Simulation summary

We ran r2SCAN+rVV10 on a (211)-oriented Heusler Ni₂NbGa surface (spin-unpolarized) and found that its work function is 4.44 eV.
We ran DFT (r2SCAN) on a (401)-oriented Mn₂Pd₃ surface (Cmmm) and found that its work function is 4.19 eV.
When a (21-37)-oriented Cu₆Ge surface (R-3m) is calculated with DFT (r2SCAN), the work function is 4.66 eV.
When a (120)-oriented La₃AuN surface (Pnma) is calculated with DFT (r2SCAN), the work function is 2.48 eV.
We ran DFT (r2SCAN) on a (112)-oriented ZrMo₂Al₄ surface (I4/mmm) and found that its work function is 4.37 eV.
We ran DFT (r2SCAN) on the (110) surface of TbY2Pd (Pnma) and found that its work function is 3.34 eV.
We ran DFT (r2SCAN) on the (110) surface of Sc3GeC (Pm-3m) and found that its work function is 2.51 eV.
We ran DFT (r2SCAN) on a (102)-oriented Rb₂MnO₄ surface (Pnma) and found that its work function is 3.40 eV.
We ran DFT (r2SCAN) on a (331)-oriented TiVTc₂ surface (Fm-3m) and found that its work function is 4.17 eV.
We ran DFT (r2SCAN) on the (11-21) surface of YPt2Zn3 (P6/mmm) and found that its work function is 4.05 eV.
When a (010)-oriented ScAl₂ surface (Cmmm) is calculated with DFT (r2SCAN), the work function is 3.91 eV.
We ran r2SCAN+rVV10 on a (101)-oriented Zr₂Pd surface (I4/mcm) and found that its work function is 3.75 eV.